DFT results

We ran DD-PBE0 on HSE06 geometries on Cu on Si's site in α-quartz SiO2 in P3221 (charge -2, spin 1/2, about C2 symmetry, nucleus: O with 1 Si at 1.55 Å and 1 Cu at 1.87 Å, 1.87 Å from the atom with the most spin, mean of 2 alike) and found that its Fermi contact hyperfine coupling a_iso of ¹⁷O is -20.8 MHz, its ¹⁷O axial hyperfine parameter b with A∥ = a + 2b is -6.19 MHz, its eQV_zz/h at the ¹⁷O nucleus is -3.06 MHz and its local spin population from Voronoi analysis is 0.030 electrons.